Computed values

HfSiO4 [I41/amd], Sn on Hf's site, charge +1, spin 1/2, about C1 symmetry, nucleus: O with 1 Si at 1.66 Å and 1 Hf at 2.12 Å, with the most spin
functional: PBEsol on HSE06 geometries
isotropic ¹⁷O hyperfine coupling a: -28.5 MHz
axial ¹⁷O hyperfine coupling b (A∥ = a + 2b): -60.1 MHz
quadrupole coupling eQVzz/h of ¹⁷O: -5.45 MHz
net spin on the atom (in its Voronoi cell): 0.390 electrons

hydroxylated m-HfO₂(1̄11) surface (OH coverage: 2.3 nm⁻² terminal, 2.3 nm⁻² bridging), band of the Al-O stretch of O bonded to Al and two Hf (mixed with the skeletal bend at Hf bonded to C and six O; one mode per cell) at the reacting site after the step O-H* + AlMe3 → O-AlMe2* + CH4, cell area 1.3 nm²
functional: r2SCAN+rVV10
remark: not checked against measurements; the product may have lower forms
infrared intensity (per cell, field normal to the surface): 110 km/mol

Pt(MeCp)Me3 adsorbed on GaN(0001), with OH on three in four of the top Ga atoms and H2O on the rest, adsorbed without dissociation, 0.95/nm²
functional: HSE06-D3//r2SCAN+rVV10
remark: not checked against measurements; the slab has an unscreened polarization field; the surface is metastable, as it has a lower form
adsorption energy (negative if bound): -0.69 eV

single Co atom adsorbed on a pseudomorphic Ru bilayer on Pt(111)
functional: RPBE
remark: the same calculation in r2SCAN+rVV10 missed its lab check on metal adatoms; the added element's arrangement is assumed
adsorption energy from the free atom (negative if bound): -3.491 eV

interstitial H in amorphous In-Ga-Zn oxide (In:Ga:Zn = 10:1:1), 177-atom sample no. 7, Fermi level at the conduction band minimum, against ½H2
functional: HSE06
remark: a learned potential made the glass; not checked against measurements
formation energy at the most stable site (charge +1): -1.59 eV

NH/TiN(111) (1 ML, bulk-continuation N sites), surface N atom (bonded to H and 3 Ti, and to Hf of the adsorbate; donating an H bond to I; 0.1 Å above the adsorbate-free surface's top heavy atom; one of 3 alike) beside intact adsorbed HfI4, adsorbed at an areal density of 1.08/nm²
functional: r2SCAN on r2SCAN+rVV10 geometries
remark: an idealized termination
Bader charge of N (ground state): -1.60 e
Bader charge of N (with the core hole, counting its charge): -1.42 e

a-GaZnO (Ga:Zn = 2:1), Zn atom (bonded to 4 O; 3.84 Å from the defect) at an O vacancy holding one H (charge +1; as H on metal; the missing O was bonded to 2 Ga and 1 Zn; nearest metals Ga at 1.8 Å, Zn at 2.1 Å, Ga at 2.7 Å, Ga at 3.6 Å and Ga at 3.6 Å)
functional: r2SCAN
remark: such values missed their lab check; a learned potential made the glass
quadrupole coupling C_Q of ⁶⁷Zn: 27.8 MHz
field-gradient asymmetry η: 0.67

diffusion of the Al self-interstitial along the Σ3 (112)[1-10] symmetric tilt grain boundary in CsCl-type IrAl
functional: PBEsol
remark: not checked against measurements; a path might leave an antisite behind; may depend on the cell's width
migration barrier in the easiest direction minus the bulk's, plus the segregation energy: -2.29 eV

Al(CH3CH(CH2)CH3)2(hfac) adsorbed on Al/Cu-terminated θ-CuAl2(101), hfac: hexafluoroacetylacetonate
functional: rev-vdW-DF2
remark: this method missed its lab check on binding energies; the surface itself rearranges
harmonic free energy of adsorption at 10 Pa (200 °C): -0.31 eV
harmonic free energy of adsorption at 10 Pa (300 °C): 0.03 eV
harmonic free energy of adsorption at 10 Pa (400 °C): 0.36 eV

GaAlAs2 (P-4m2) with Be on 3.12% of the Al sites (3.4×10²⁰ cm⁻³), ordered alloy, periodic array of neutral dopants, at the undoped r2SCAN lattice
functional: r2SCAN
remark: not checked against measurements
mean linear lattice strain if the cell were freed: -0.136 %
lattice strain along c if the cell were freed: -0.121 %
lattice strain perpendicular to c if the cell were freed: -0.143 %
linear lattice strain per dopant density: -3.96 Å³
calculated change in the band gap from the dopants' lattice strain alone: 0.013 eV

diamond cubic Si, complex of Sn at a substitutional site and a N interstitial defect, spin state with total moment 1 μB for defect charge 0 and 0 μB for defect charge -1, metastable form of the defect at charge 0
functional: r2SCAN
remark: this method missed its lab check
transition level above valence band (0/-1): 0.77 eV
transition level below conduction band (0/-1): 0.00 eV

4H-SiC [P63mc], Mg on Si's site next to P on C's site, 4H polytype, charge 0, spin 1/2, on the quasi-cubic site of C and the quasi-cubic site of Si, about Cs symmetry, nucleus: P with 3 Si at 2.13 to 2.15 Å and 1 Mg at 2.34 Å, part of the defect, 3.22 Å from the atom with the most spin
functional: r2SCAN on HSE06 geometries
net spin on the atom (in its Voronoi cell): 0.030 electrons

C on N's site with added H near the interface of Al2O3 on GaN(0001), Ga-face GaN(0001)/Al₂O₃, interface no. 1, 4.1 Å on the GaN side
functional: TASK
remark: one site in one model; shallow levels aren't counted
stable charge across the gap of GaN: 0.00 e

α-cristobalite SiO2(101) with 4.9 NH2 per nm², etch step (*O)3Si(NH2) + HF(g) + HF(g) → (*O)3SiF + HF(g) + NH3(g) (HF replacing NH2, with a second HF as the proton's relay), 1.63 nm² cell
functional: transition-state theory on r2SCAN+rVV10
remark: this method missed its lab check on barriers; the products lie above the transition state; the surface is metastable, as it has a lower form
log10 of the rate constant of crossing the barrier in s⁻¹ (from the adsorbed state, 25 °C): 1.4
log10 of the rate constant of crossing the barrier in s⁻¹ (from the adsorbed state, 250 °C): 6.5
log10 of the rate constant of crossing the barrier in s⁻¹ (from the adsorbed state, 600 °C): 9.2

(111) surface of germanium with one H atop every top-layer Ge atom, etch step (*Ge)3Ge(NH2) + HF(g) → (*Ge)2GeF(NH2) + *GeH (HF breaking the Ge-Ge back bond), 1.25 nm² surface cell
functional: transition-state theory on HSE06-D3(BJ)//r2SCAN+rVV10
remark: r2SCAN+rVV10 missed its lab check on barriers; a higher saddle may lie on the way; a lower path may exist
log10 of the rate of crossing the barrier in s⁻¹ (from the gas at 1 Torr, per free site, 25 °C): -27.8
log10 of the rate of crossing the barrier in s⁻¹ (from the gas at 1 Torr, per free site, 250 °C): -14.7
log10 of the rate of crossing the barrier in s⁻¹ (from the gas at 1 Torr, per free site, 600 °C): -7.6
log10 of the rate constant of crossing the barrier in s⁻¹ (from the adsorbed state, 25 °C): -27.5
log10 of the rate constant of crossing the barrier in s⁻¹ (from the adsorbed state, 250 °C): -10.1
log10 of the rate constant of crossing the barrier in s⁻¹ (from the adsorbed state, 600 °C): -0.8

C [Fd-3m], Pd on C's site, net spin 0 μB at charge +2 and 1 μB at charge +1
functional: r2SCAN
remark: such energies were too low in their lab check
vertical emission energy if radiative (electron capture at charge +2): 3.50 eV
vertical photoionization energy (electron release from charge +1): 3.96 eV
vertical emission energy if radiative (hole capture at charge +1): 0.40 eV
vertical photoionization energy (hole release from charge +2): 0.86 eV

amorphous HfAl2O5, reaction Al-O + H2 → Al-H + H-O of one molecule with one Al-O bond, at one 1.79 Å bond picked as typical, with the attacked Al bonded to 4 O, and the leaving O to 2 Al and 2 Hf at angles of 107°, 109° and 110° to the bond, at the transition state
functional: r2SCAN+rVV10
remark: a learned potential made the glass; other bonds change too; the attacked bond doesn't fully break
imaginary wavenumber with the rest of the glass held still: 821 cm-1
distance from the attacked Al to the leaving O: 2.05 Å
distance from the attacked Al to the molecule's attacking H: 1.85 Å
distance from the molecule's attacking H to the transferred H: 1.02 Å
distance from the leaving O to the transferred H: 1.19 Å

Ru [P6₃/mmc], periodically ordered alloy containing 1 Se_Ru per 16 Ru lattice sites, neutral Ru15Se cell of symmetry Pm
functional: RPBE
mean lattice constant a (of the host's cell): 2.740 Å
mean lattice constant c (of the host's cell): 4.357 Å

IrO₂ [P4₂/mnm], N interstitial defect, N_O plus the kicked-out O atom, p_NH₃ = p_H₂ = 1 bar, competing compounds not considered
functional: r2SCAN+rVV10 on rescaled r2SCAN geometries
remark: not checked against measurements
log10 of the solubility in N atoms per host atom (100 °C): -61.0
log10 of the solubility in N atoms per host atom (400 °C): -33.3
log10 of the solubility in N atoms per host atom (800 °C): -20.3

pristine Mo(110), band of the antisymmetric Mo-N stretch of NH bonded to three Mo (the lower in wavenumber of 2 such; one mode per cell) at the reacting site after the step NH2* → NH* + H* (earlier: NH2 is adsorbed alone), cell area 1.1 nm²
functional: r2SCAN+rVV10
remark: the product may have lower forms
mean length of the stretching bonds: 2.118 Å
Cartesian force constant between the bond's two atoms (along the bond): 7.0 eV/Å²

amorphous In-Zn oxide (In:Zn = 1:2), O atom (bonded to 1 In and 3 Zn; 3.85 Å from the defect) at interstitial H (charge +1; as a hydroxyl; nearest metals Zn at 2.4 Å, Zn at 2.5 Å, In at 2.7 Å, In at 2.7 Å and Zn at 3.0 Å)
functional: LAK on r2SCAN geometries
remark: such values missed their lab check; a learned potential made the glass
quadrupole coupling C_Q of ¹⁷O: 2.56 MHz

a-InZnO (In:Zn = 2:1), O atom (bonded to 2 In and 2 Zn; 3.03 Å from the defect) at interstitial H (charge -1; as H on metal; nearest metals Zn at 1.6 Å, Zn at 2.2 Å, Zn at 2.7 Å, In at 2.8 Å and Zn at 3.0 Å)
functional: r2SCAN
remark: not checked against measurements; a learned potential made the glass; usually not the lowest form at this charge; includes a lasting rearrangement of the glass; without the cell's charged background, about 0.2 eV higher per unit of positive charge; with the core hole its sign may differ
initial-state O 1s binding-energy shift (relative to its element's mean in the defect-free film): -0.24 eV
initial-state O 1s binding-energy shift (relative to the same atom without the defect): -0.11 eV

a-InGaO (In:Ga = 1:2), O atom (neighbours Ga at 1.84 Å (which has 5 O), Ga at 1.90 Å (5 O), In at 2.12 Å (6 O)), quenched structure 4, no defects, broadening of 1 eV, energy axis shifted so the ZnO peak matches experiment
functional: r2SCAN with a full core hole
remark: such values missed their lab check; a learned potential made the glass
onset of the O K-edge absorption (where the cross-section reaches 0.25 Mb): 532.34 eV
centroid of the O K-edge absorption (over 528 to 548 eV): 539.03 eV
peak energy of the O K-edge absorption (1st of 2 peaks): 534.1 eV
peak energy of the O K-edge absorption (2nd of 2 peaks): 540.5 eV

the gas-phase dissociative electron attachment e⁻ + Mg(OH)(dmap) → Mg(dmap)⁻ + OH, dmap: 1-dimethylamino-2-propoxo
functional: r2SCAN-D4//ωB97X-D3(BJ)
remark: not checked against measurements
thermochemical threshold energy at 0 K: 4.16 eV